DFT results

SiGe (F-43m) with Al on 0.926% of the Ge sites (2.2×10²⁰ cm⁻³), ordered alloy, periodic array of neutral dopants, at the undoped r2SCAN lattice, no spin-orbit coupling by TASK on r2SCAN geometries (remark: not checked against measurements) => v_doped/v_undoped (band velocity at the Fermi surface, supercell folding corrected) 0.98, fraction of spectral weight remaining in the unfolded band at the Fermi surface (FS) 95 %, Al-projected weight of the band at E_F 1.0 %, wavefunction weight of the undoped band on the replaced atom at k_F 0.6 %
P63mc 4H-SiC with 2.78% N occupancy of the C sublattice (1.3×10²¹ cm⁻³), dopants: neutral and periodic, site: hexagonal, neighbors: 4 Si, lattice: undoped r2SCAN, site symmetry: 3m, SOC: off by TASK on r2SCAN geometries (remark: not checked against measurements; another form is close in energy, and other methods may prefer it) => v_doped/v_undoped (band velocity at the Fermi surface, supercell folding corrected) 0.96, fraction of spectral weight remaining in the unfolded band at the Fermi surface (FS) 94 %, N-projected weight of the band at E_F 2.3 %, wavefunction weight of the undoped band on the replaced atom at k_F 0.7 %
P-doped SiGe (F-43m, 2.2×10²⁰ cm⁻³, 0.926% of Ge sites substituted), periodically doped ordered alloy, neutral impurities, r2SCAN cell parameters from before doping, excluding SOC by LAK on r2SCAN geometries (remark: not checked against measurements) => v_doped/v_undoped (band velocity at the Fermi surface, supercell folding corrected) 0.96, fraction of spectral weight remaining in the unfolded band at the Fermi surface (FS) 92 %, P-projected weight of the band at E_F 2.8 %, wavefunction weight of the undoped band on the replaced atom at k_F 0.5 %
β polymorph of Ga2O3 (C2/m) with 9.5×10²⁰ hafnium atoms per cm³ in place of 2.5% of its gallium atoms, periodic neutral impurity centers, 6 O in the first coordination shell, pristine r2SCAN lattice vectors, non-SOC calculation by r²SCAN (remark: not checked against measurements) => v_doped/v_undoped (band velocity at the Fermi surface, supercell folding corrected) 0.98, fraction of spectral weight remaining in the unfolded band at the Fermi surface (FS) 98 %, Hf-projected weight of the band at E_F 0.8 %, wavefunction weight of the undoped band on the replaced atom at k_F 1.3 %
GaN (P63mc) with Se on 2.08% of the N sites (9.2×10²⁰ cm⁻³), periodic array of neutral dopants, at the undoped r2SCAN lattice, no spin-orbit coupling by LAK on r2SCAN geometries (remark: not checked against measurements) => v_doped/v_undoped (band velocity at the Fermi surface, supercell folding corrected) 0.99, fraction of spectral weight remaining in the unfolded band at the Fermi surface (FS) 95 %, Se-projected weight of the band at E_F 0.6 %, wavefunction weight of the undoped band on the replaced atom at k_F 1.3 %
Ge (Fd-3m) with Sn on 1.85% of the Ge sites (8.1×10²⁰ cm⁻³), periodic array of neutral dopants, at the undoped r2SCAN lattice, no spin-orbit coupling, conduction band edge taken at L by HSE06 on r2SCAN geometries (remark: not checked against measurements) => doped-to-undoped conduction band velocity ratio at the filling level for one electron per dopant, corrected for supercell band folding 1, spectral weight of the unfolded conduction band at the level corresponding to one electron per dopant 99 %, Sn character of the conduction band at the Fermi level corresponding to one electron per dopant 1.6 %, replaced-atom character of the undoped conduction band at the energy corresponding to a filling of one electron per dopant 1.9 %
N-doped Ge (Fd-3m, 8.1×10²⁰ cm⁻³, 1.85 at.% substitutional N), neutral dopants arranged periodically, fixed undoped r2SCAN cell, without spin-orbit interaction, E_c evaluated at L by LAK on r2SCAN geometries (remark: not checked against measurements) => doped-to-undoped conduction band velocity ratio at the filling level for one electron per dopant, corrected for supercell band folding 0.83, spectral weight of the unfolded conduction band at the level corresponding to one electron per dopant 67 %, N character of the conduction band at the Fermi level corresponding to one electron per dopant 6.1 %, replaced-atom character of the undoped conduction band at the energy corresponding to a filling of one electron per dopant 1.9 %
InAs (F-43m) with a substitutional bismuth concentration of 1.1×10²¹ cm⁻³ (6.25% of the arsenic sublattice), neutral dopant repeated periodically, cell clamped at the dopant-free r2SCAN+rVV10 lattice, SO coupling ignored by LAK on r2SCAN geometries (remark: not checked against measurements) => doped-to-undoped conduction band velocity ratio at the filling level for one electron per dopant, corrected for supercell band folding 1, spectral weight of the unfolded conduction band at the level corresponding to one electron per dopant 95 %, Bi character of the conduction band at the Fermi level corresponding to one electron per dopant 2.2 %, replaced-atom character of the undoped conduction band at the energy corresponding to a filling of one electron per dopant 2.9 %
SnO2 (P42/mnm) with W on 6.25% of the Sn sites (1.7×10²¹ cm⁻³), periodic array of neutral dopants, at the undoped r2SCAN lattice, no spin-orbit coupling by LAK on r2SCAN geometries (remark: not checked against measurements; dopant states pin the Fermi level, so the carrier count is an estimate) => band velocity relative to the undoped band's (corrected for the array's band folding, conduction band, at the level that 0.5 electrons per dopant would reach) 0.96, spectral weight kept by the unfolded band (conduction band, at the level that 0.5 electrons per dopant would reach) 92 %, share of the band on W (conduction band, at the level that 0.5 electrons per dopant would reach) 2.5 %, share of the band on the replaced atom before doping (conduction band, at the level that 0.5 electrons per dopant would reach) 3.5 %
bulk ZnO (P63mc) in which fluorine occupies 2.78% of the oxygen positions (impurity density 1.2×10²¹ cm⁻³), neutral dopants in a periodic supercell, undoped r2SCAN lattice parameters, without SOC by HSE06 on r2SCAN geometries (remark: not checked against measurements) => v_doped/v_undoped (band velocity at the Fermi surface, supercell folding corrected) 1.01, fraction of spectral weight remaining in the unfolded band at the Fermi surface (FS) 99 %, F-projected weight of the band at E_F 0.9 %, wavefunction weight of the undoped band on the replaced atom at k_F 1.5 %
SiGe (F-43m) with Ga on 3.7% of the Ge sites (8.7×10²⁰ cm⁻³), ordered alloy, periodic array of neutral dopants, at the undoped r2SCAN lattice, no spin-orbit coupling by LAK on r2SCAN geometries (remark: not checked against measurements) => v_doped/v_undoped (band velocity at the Fermi surface, supercell folding corrected) 1, fraction of spectral weight remaining in the unfolded band at the Fermi surface (FS) 93 %, Ga-projected weight of the band at E_F 5.5 %, wavefunction weight of the undoped band on the replaced atom at k_F 2.2 %
InAs (F-43m) with Sn on 1.56% of the In sites (2.8×10²⁰ cm⁻³), periodic array of neutral dopants, at the undoped r2SCAN+rVV10 lattice, no spin-orbit coupling by LAK on r2SCAN geometries (remark: not checked against measurements) => v_doped/v_undoped (band velocity at the Fermi surface, supercell folding corrected) 0.94, fraction of spectral weight remaining in the unfolded band at the Fermi surface (FS) 89 %, Sn-projected weight of the band at E_F 7.5 %, wavefunction weight of the undoped band on the replaced atom at k_F 0.9 %